Al3In3N5P (space group P3m1, no. 156), +1.5% (0001) biaxial strain
functional: r2SCAN
E_strain: 5.053 meV/atom
average of the two in-plane principal stresses (tension taken as positive): 3.803 GPa

ordered In0.5Ga0.5P (space group P3m1, no. 156)
functional: PBE
atomic volume: 23.6 Å^3/atom

MoSeTe (space group R3m, no. 160), -1.2% (0001) biaxial strain
functional: LDA
E_strain: 3.836 meV/atom
average of the two in-plane principal stresses (tension taken as positive): -2.372 GPa

α-quartz O2Si (space group P3221, no. 154), -1% (0001) biaxial strain
functional: PET-MAD-S 1.6 (machine-learned potential)
E_strain: 0.721 meV/atom
average of the two in-plane principal stresses (tension taken as positive): -0.922 GPa

As2Se3, two-dimensional (2D) nanosheet
functional: vdW-DF2
EA: 4.07 eV

NTi
functional: PBE
bulk modulus: 277 GPa
observed: bulk modulus = 292 GPa

Co3Mn3Pt2 (space group P4mm, no. 99), +2% (001) biaxial strain
functional: MACE-MPA-0 (machine-learned potential)
remark: not the ground state
E_strain: 5.508 meV/atom
average of the two in-plane principal stresses (tension taken as positive): 3.178 GPa

InScSe3 (space group P63/mmc, no. 194)
functional: r2SCAN+rVV10
computed band-gap energy: 0.57 eV